[r2SCAN with half a core hole] a-GaZnO (Ga:Zn = 1:1), O atom (neighbours Ga at 1.87 Å (which has 4 O), Ga at 1.90 Å (3 O), Zn at 2.05 Å (4 O); 2.06 Å from the defect) at an O vacancy (charge 0; the missing O was bonded to 2 Ga and 1 Zn; nearest metals Ga at 1.4 Å, Zn at 1.9 Å, Ga at 2.0 Å, Ga at 3.3 Å and Ga at 3.4 Å) (remark: such values missed their lab check; a learned potential made the glass): shift of the onset of the O K-edge absorption (relative to the same atom without the defect) = -0.72 eV, shift of the centroid of the O K-edge absorption (relative to the same atom without the defect) = -0.62 eV